Zr₂O in Pnnm, no. 58 | DFT (r2SCAN) | density: 6.92 g/cc | E_hull (compound itself excluded from the hull): 24 meV/atom | cohesive energy (E_coh): 6.69 eV atom⁻¹ | density of states at the Fermi energy: 0.39 per eV per atom
ScMo2O6 in P21 | r²SCAN+U | density: 5.28 g/cc | E_hull (compound itself excluded from the hull): 33 meV/atom
HfTa₂N in Immm, no. 71 | rev-vdW-DF2 | density: 14.92 g/cc | E_hull (compound itself excluded from the hull): 224 meV/atom | density of states at the Fermi energy: 0.74 per eV per atom
B6TeO12 in R-3 | DFT (r2SCAN) | density: 3.31 g/cc | E_hull (compound itself excluded from the hull): 40 meV/atom | cohesive energy (E_coh): 6.03 eV atom⁻¹
InSiPSe in P6₃mc, no. 186 | r²SCAN+rVV10 | density: 4.27 g/cc | E_hull (compound itself excluded from the hull): 142 meV/atom | cohesive energy (E_coh): 3.70 eV atom⁻¹
HfCo₅ in F-43m, no. 216 | DFT (r2SCAN) | density: 10.52 g/cc | E_hull (compound itself excluded from the hull): 43 meV/atom | cohesive energy (E_coh): 5.12 eV atom⁻¹ | density of states at the Fermi energy: 0.97 per eV per atom
ZnGa₂Al₃ in P-3m1, no. 164 | DFT-PBEsol | density: 4.87 g/cc | E_hull (compound itself excluded from the hull): 23 meV/atom | density of states at the Fermi energy: 0.38 per eV per atom
CsKHgGe in Pbcm, no. 57 | r²SCAN+rVV10 | density: 5.13 g/cc | E_hull (compound itself excluded from the hull): 35 meV/atom | cohesive energy (E_coh): 1.88 eV atom⁻¹